{"formula": "isolated system of one neutral gallium atom and one neutral rubidium atom", "case": "lowest electronic state found, relative to the separate atoms", "xc": "scalar-relativistic PBE0", "remark": "not checked against measurements", "potential energy of interaction with the atoms 0.6 Å apart [eV]": 1043.6, "potential energy of interaction with the atoms 0.7 Å apart [eV]": 578.3, "potential energy of interaction with the atoms 0.8 Å apart [eV]": 336.8, "potential energy of interaction with the atoms 0.9 Å apart [eV]": 208.3, "potential energy of interaction with the atoms 1 Å apart [eV]": 135.0, "potential energy of interaction with the atoms 1.1 Å apart [eV]": 90.08}
{"formula": "isolated system of one neutral copper atom and one neutral xenon atom", "case": "lowest electronic state found, relative to the separate atoms", "xc": "scalar-relativistic ωB97M-V", "remark": "not checked against measurements", "potential energy of interaction with the atoms 1.3 Å apart [eV]": 43.40, "potential energy of interaction with the atoms 1.4 Å apart [eV]": 28.48, "potential energy of interaction with the atoms 1.5 Å apart [eV]": 18.70, "potential energy of interaction with the atoms 1.6 Å apart [eV]": 12.24, "potential energy of interaction with the atoms 1.8 Å apart [eV]": 5.121, "potential energy of interaction with the atoms 2 Å apart [eV]": 2.066}
{"formula": "an isolated pair of neutral Al and Br atoms", "case": "lowest electronic state found, relative to the separate atoms", "xc": "scalar-relativistic LDA", "remark": "not checked against measurements", "potential energy of interaction with the atoms 1.8 Å apart [eV]": -2.549, "potential energy of interaction with the atoms 2 Å apart [eV]": -4.556}
{"formula": "an isolated pair of neutral Zn and Kr atoms", "case": "lowest electronic state found, relative to the separate atoms", "xc": "scalar-relativistic Hartree-Fock", "remark": "not checked against measurements", "potential energy of interaction with the atoms 0.6 Å apart [eV]": 978.1, "potential energy of interaction with the atoms 0.7 Å apart [eV]": 559.4, "potential energy of interaction with the atoms 0.8 Å apart [eV]": 318.3, "potential energy of interaction with the atoms 0.9 Å apart [eV]": 191.3, "potential energy of interaction with the atoms 1 Å apart [eV]": 121.0, "potential energy of interaction with the atoms 1.1 Å apart [eV]": 79.48}
{"formula": "system of two uncharged Pt atoms in free space", "case": "lowest electronic state found, relative to the separate atoms", "xc": "scalar-relativistic Hartree-Fock", "remark": "not checked against measurements", "potential energy of interaction with the atoms 1 Å apart [eV]": 330.7, "potential energy of interaction with the atoms 1.1 Å apart [eV]": 205.3}
{"formula": "isolated system of one neutral zirconium atom and one neutral platinum atom", "case": "lowest electronic state found, relative to the separate atoms", "xc": "scalar-relativistic ωB97M-V", "remark": "not checked against measurements", "potential energy of interaction with the atoms 0.8 Å apart [eV]": 660.5, "potential energy of interaction with the atoms 0.9 Å apart [eV]": 394.5, "potential energy of interaction with the atoms 1 Å apart [eV]": 238.2}
{"formula": "isolated system of one neutral zinc atom and one neutral rhenium atom", "case": "lowest electronic state found, relative to the separate atoms", "xc": "scalar-relativistic MP2", "remark": "not checked against measurements; lacks spin-orbit coupling, which matters here; less sure, as one determinant describes the pair poorly", "potential energy of interaction with the atoms 1.4 Å apart [eV]": 28.86, "potential energy of interaction with the atoms 1.5 Å apart [eV]": 19.65}
{"formula": "isolated system of one neutral fluorine atom and one neutral bromine atom", "case": "lowest electronic state found, relative to the separate atoms", "xc": "scalar-relativistic PBE0", "remark": "not checked against measurements", "potential energy of interaction with the atoms 1.6 Å apart [eV]": -2.231}
{"formula": "isolated system of one neutral boron atom and one neutral rhodium atom", "case": "lowest electronic state found, relative to the separate atoms", "xc": "scalar-relativistic Hartree-Fock", "remark": "not checked against measurements", "potential energy of interaction with the atoms 0.4 Å apart [eV]": 888.4, "potential energy of interaction with the atoms 0.45 Å apart [eV]": 641.3, "potential energy of interaction with the atoms 0.5 Å apart [eV]": 475.0, "potential energy of interaction with the atoms 0.6 Å apart [eV]": 273.8, "potential energy of interaction with the atoms 0.7 Å apart [eV]": 161.3, "potential energy of interaction with the atoms 0.8 Å apart [eV]": 92.96}
{"formula": "isolated system of one neutral sodium atom and one neutral tantalum atom", "case": "lowest electronic state found, relative to the separate atoms", "xc": "scalar-relativistic MP2", "remark": "not checked against measurements; lacks spin-orbit coupling, which matters here", "potential energy of interaction with the atoms 2 Å apart [eV]": 2.145, "potential energy of interaction with the atoms 2.4 Å apart [eV]": 0.060, "potential energy of interaction with the atoms 2.6 Å apart [eV]": -0.320}
{"formula": "isolated system of one neutral germanium atom and one neutral rubidium atom", "case": "lowest electronic state found, relative to the separate atoms", "xc": "scalar-relativistic ωB97M-V", "remark": "not checked against measurements", "potential energy of interaction with the atoms 0.7 Å apart [eV]": 595.8, "potential energy of interaction with the atoms 0.8 Å apart [eV]": 352.6, "potential energy of interaction with the atoms 0.9 Å apart [eV]": 221.9, "potential energy of interaction with the atoms 1 Å apart [eV]": 145.7, "potential energy of interaction with the atoms 1.1 Å apart [eV]": 98.00, "potential energy of interaction with the atoms 1.2 Å apart [eV]": 66.58}
{"formula": "isolated system of one neutral vanadium atom and one neutral xenon atom", "case": "lowest electronic state found, relative to the separate atoms", "xc": "scalar-relativistic CCSD(T)", "remark": "not checked against measurements", "potential energy of interaction with the atoms 2.6 Å apart [eV]": 0.585, "potential energy of interaction with the atoms 2.8 Å apart [eV]": 0.393, "potential energy of interaction with the atoms 3 Å apart [eV]": 0.289}
{"formula": "isolated system of one neutral zinc atom and one neutral lanthanum atom", "case": "lowest electronic state found, relative to the separate atoms", "xc": "scalar-relativistic LDA", "remark": "not checked against measurements", "potential energy of interaction with the atoms 1.3 Å apart [eV]": 47.08, "potential energy of interaction with the atoms 1.4 Å apart [eV]": 31.51, "potential energy of interaction with the atoms 1.5 Å apart [eV]": 21.10, "potential energy of interaction with the atoms 1.6 Å apart [eV]": 14.13, "potential energy of interaction with the atoms 1.8 Å apart [eV]": 6.294, "potential energy of interaction with the atoms 2 Å apart [eV]": 2.400}
{"formula": "isolated system of one neutral germanium atom and one neutral osmium atom", "case": "lowest electronic state found, relative to the separate atoms", "xc": "scalar-relativistic ωB97M-V", "remark": "not checked against measurements", "potential energy of interaction with the atoms 0.8 Å apart [eV]": 483.0, "potential energy of interaction with the atoms 0.9 Å apart [eV]": 293.4}
{"formula": "an isolated pair of neutral S and Ar atoms", "case": "lowest electronic state found, relative to the separate atoms", "xc": "scalar-relativistic PBE0", "remark": "not checked against measurements", "potential energy of interaction with the atoms 0.45 Å apart [eV]": 938.4, "potential energy of interaction with the atoms 0.5 Å apart [eV]": 703.9, "potential energy of interaction with the atoms 0.6 Å apart [eV]": 428.0, "potential energy of interaction with the atoms 0.7 Å apart [eV]": 281.8, "potential energy of interaction with the atoms 0.8 Å apart [eV]": 191.5, "potential energy of interaction with the atoms 0.9 Å apart [eV]": 127.7}
{"formula": "isolated system of one neutral phosphorus atom and one neutral zirconium atom", "case": "lowest electronic state found, relative to the separate atoms", "xc": "scalar-relativistic r2SCAN", "remark": "not checked against measurements", "potential energy of interaction with the atoms 0.5 Å apart [eV]": 1164.0, "potential energy of interaction with the atoms 0.6 Å apart [eV]": 658.2, "potential energy of interaction with the atoms 0.7 Å apart [eV]": 406.6, "potential energy of interaction with the atoms 0.8 Å apart [eV]": 265.5}
{"formula": "an isolated pair of neutral Rb and Ba atoms", "case": "lowest electronic state found, relative to the separate atoms", "xc": "scalar-relativistic ωB97M-V", "remark": "not checked against measurements", "potential energy of interaction with the atoms 1.4 Å apart [eV]": 69.97, "potential energy of interaction with the atoms 1.5 Å apart [eV]": 50.95, "potential energy of interaction with the atoms 1.6 Å apart [eV]": 37.07, "potential energy of interaction with the atoms 1.8 Å apart [eV]": 20.20, "potential energy of interaction with the atoms 2 Å apart [eV]": 11.34, "potential energy of interaction with the atoms 2.2 Å apart [eV]": 6.430}
{"formula": "isolated system of one neutral aluminum atom and one neutral technetium atom", "case": "lowest electronic state found, relative to the separate atoms", "xc": "scalar-relativistic CCSD(T)", "remark": "not checked against measurements", "potential energy of interaction with the atoms 2.2 Å apart [eV]": -1.272}
{"formula": "isolated system of one neutral boron atom and one neutral bromine atom", "case": "lowest electronic state found, relative to the separate atoms", "xc": "scalar-relativistic ωB97M-V", "remark": "not checked against measurements", "potential energy of interaction with the atoms 0.9 Å apart [eV]": 57.88, "potential energy of interaction with the atoms 1 Å apart [eV]": 35.18, "potential energy of interaction with the atoms 1.1 Å apart [eV]": 20.12, "potential energy of interaction with the atoms 1.2 Å apart [eV]": 10.35, "potential energy of interaction with the atoms 1.3 Å apart [eV]": 4.127, "potential energy of interaction with the atoms 1.4 Å apart [eV]": 0.256}
{"formula": "isolated system of one neutral boron atom and one neutral strontium atom", "case": "lowest electronic state found, relative to the separate atoms", "xc": "scalar-relativistic MP2", "remark": "not checked against measurements", "potential energy of interaction with the atoms 0.9 Å apart [eV]": 68.96, "potential energy of interaction with the atoms 1 Å apart [eV]": 44.19, "potential energy of interaction with the atoms 1.1 Å apart [eV]": 28.66, "potential energy of interaction with the atoms 1.2 Å apart [eV]": 19.02, "potential energy of interaction with the atoms 1.3 Å apart [eV]": 13.00, "potential energy of interaction with the atoms 1.4 Å apart [eV]": 9.158}
{"formula": "isolated system of one neutral boron atom and one neutral hafnium atom", "case": "lowest electronic state found, relative to the separate atoms", "xc": "scalar-relativistic ωB97M-V", "remark": "not checked against measurements", "potential energy of interaction with the atoms 0.45 Å apart [eV]": 772.4, "potential energy of interaction with the atoms 0.5 Å apart [eV]": 561.8, "potential energy of interaction with the atoms 0.6 Å apart [eV]": 315.5}
{"formula": "isolated system of one neutral cobalt atom and one neutral cesium atom", "case": "lowest electronic state found, relative to the separate atoms", "xc": "scalar-relativistic ωB97M-V", "remark": "not checked against measurements", "potential energy of interaction with the atoms 1.3 Å apart [eV]": 38.11, "potential energy of interaction with the atoms 1.4 Å apart [eV]": 24.33, "potential energy of interaction with the atoms 1.5 Å apart [eV]": 15.52, "potential energy of interaction with the atoms 1.6 Å apart [eV]": 9.921, "potential energy of interaction with the atoms 1.8 Å apart [eV]": 4.104, "potential energy of interaction with the atoms 2 Å apart [eV]": 1.569}
{"formula": "isolated system of one neutral titanium atom and one neutral xenon atom", "case": "lowest electronic state found, relative to the separate atoms", "xc": "scalar-relativistic Hartree-Fock", "remark": "not checked against measurements", "potential energy of interaction with the atoms 2 Å apart [eV]": 7.364, "potential energy of interaction with the atoms 2.2 Å apart [eV]": 4.165, "potential energy of interaction with the atoms 2.4 Å apart [eV]": 2.517, "potential energy of interaction with the atoms 2.6 Å apart [eV]": 1.640, "potential energy of interaction with the atoms 2.8 Å apart [eV]": 1.107, "potential energy of interaction with the atoms 3 Å apart [eV]": 0.779}
{"formula": "isolated system of one neutral palladium atom and one neutral tellurium atom", "case": "lowest electronic state found, relative to the separate atoms", "xc": "scalar-relativistic ωB97M-V", "remark": "not checked against measurements", "potential energy of interaction with the atoms 1.4 Å apart [eV]": 44.85, "potential energy of interaction with the atoms 1.5 Å apart [eV]": 27.80, "potential energy of interaction with the atoms 1.6 Å apart [eV]": 16.78, "potential energy of interaction with the atoms 1.8 Å apart [eV]": 5.013, "potential energy of interaction with the atoms 2 Å apart [eV]": 0.203, "potential energy of interaction with the atoms 2.2 Å apart [eV]": -1.522}
{"formula": "an isolated pair of neutral W and Tl atoms", "case": "lowest electronic state found, relative to the separate atoms", "xc": "scalar-relativistic Hartree-Fock", "remark": "not checked against measurements", "potential energy of interaction with the atoms 1 Å apart [eV]": 343.6, "potential energy of interaction with the atoms 1.1 Å apart [eV]": 220.5}
{"formula": "an isolated pair of neutral V and W atoms", "case": "lowest electronic state found, relative to the separate atoms", "xc": "scalar-relativistic CCSD(T)", "remark": "not checked against measurements; lacks spin-orbit coupling, which matters here; less sure, as one determinant describes the pair poorly", "potential energy of interaction with the atoms 1.8 Å apart [eV]": -2.318, "potential energy of interaction with the atoms 2 Å apart [eV]": -2.600}
{"formula": "isolated system of one neutral lithium atom and one neutral fluorine atom", "case": "lowest electronic state found, relative to the separate atoms", "xc": "scalar-relativistic r2SCAN", "remark": "not checked against measurements", "potential energy of interaction with the atoms 0.05 Å apart [eV]": 5698.4, "potential energy of interaction with the atoms 0.07 Å apart [eV]": 3666.8, "potential energy of interaction with the atoms 0.1 Å apart [eV]": 2222.4, "potential energy of interaction with the atoms 0.125 Å apart [eV]": 1582.4, "potential energy of interaction with the atoms 0.15 Å apart [eV]": 1172.3, "potential energy of interaction with the atoms 0.2 Å apart [eV]": 690.5}
{"formula": "isolated system of one neutral neon atom and one neutral manganese atom", "case": "lowest electronic state found, relative to the separate atoms", "xc": "scalar-relativistic Hartree-Fock", "remark": "not checked against measurements", "potential energy of interaction with the atoms 1.5 Å apart [eV]": 6.049, "potential energy of interaction with the atoms 1.6 Å apart [eV]": 4.129, "potential energy of interaction with the atoms 1.8 Å apart [eV]": 2.133, "potential energy of interaction with the atoms 2 Å apart [eV]": 1.254, "potential energy of interaction with the atoms 2.2 Å apart [eV]": 0.802, "potential energy of interaction with the atoms 2.4 Å apart [eV]": 0.532}
{"formula": "isolated system of one neutral aluminum atom and one neutral silver atom", "case": "lowest electronic state found, relative to the separate atoms", "xc": "scalar-relativistic r2SCAN", "remark": "not checked against measurements", "potential energy of interaction with the atoms 1.8 Å apart [eV]": 1.054, "potential energy of interaction with the atoms 2 Å apart [eV]": -0.974, "potential energy of interaction with the atoms 2.2 Å apart [eV]": -1.817}
{"formula": "an isolated pair of neutral Rb atoms", "case": "lowest electronic state found, relative to the separate atoms", "xc": "scalar-relativistic Hartree-Fock", "remark": "not checked against measurements", "potential energy of interaction with the atoms 0.7 Å apart [eV]": 698.1, "potential energy of interaction with the atoms 0.8 Å apart [eV]": 444.0, "potential energy of interaction with the atoms 0.9 Å apart [eV]": 298.3, "potential energy of interaction with the atoms 1 Å apart [eV]": 206.1, "potential energy of interaction with the atoms 1.1 Å apart [eV]": 144.4, "potential energy of interaction with the atoms 1.2 Å apart [eV]": 103.9}
{"formula": "an isolated pair of neutral S and Ta atoms", "case": "lowest electronic state found, relative to the separate atoms", "xc": "scalar-relativistic LDA", "remark": "not checked against measurements; lacks spin-orbit coupling, which matters here", "potential energy of interaction with the atoms 0.9 Å apart [eV]": 193.1, "potential energy of interaction with the atoms 1 Å apart [eV]": 120.0, "potential energy of interaction with the atoms 1.1 Å apart [eV]": 75.10, "potential energy of interaction with the atoms 1.2 Å apart [eV]": 46.82, "potential energy of interaction with the atoms 1.3 Å apart [eV]": 28.42, "potential energy of interaction with the atoms 1.4 Å apart [eV]": 15.30}
{"formula": "isolated system of one neutral chromium atom and one neutral krypton atom", "case": "lowest electronic state found, relative to the separate atoms", "xc": "scalar-relativistic ωB97M-V", "remark": "not checked against measurements", "potential energy of interaction with the atoms 0.6 Å apart [eV]": 825.6, "potential energy of interaction with the atoms 0.7 Å apart [eV]": 500.9, "potential energy of interaction with the atoms 0.8 Å apart [eV]": 309.0, "potential energy of interaction with the atoms 0.9 Å apart [eV]": 193.2, "potential energy of interaction with the atoms 1 Å apart [eV]": 124.2, "potential energy of interaction with the atoms 1.1 Å apart [eV]": 81.78}